{"formula": "otherwise H-saturated Si(001)(2×1) containing SB steps without rebonding", "case": "reaction SnCl4(g) → SnCl3* + Cl* (dissociative adsorption) at two neighbouring atoms of a step's edge (bare Si and bare Si), A = 4.73 nm² per surface cell", "xc": "r²SCAN+rVV10", "remark": "not checked against measurements", "reaction energy (from the separated reactants to the product, at the best site found) [eV]": -3.02}
{"formula": "CH3CH(CH2)CH3 loss from surface-bound Al(CH3CH(CH2)CH3), with both fragments remaining adsorbed, on Al/Ni-terminated NiAl(110)", "xc": "optB88-vdW//rev-vdW-DF2", "remark": "this method puts whole depositions too far uphill", "reaction energy (each species adsorbed separately) [eV]": 1.27}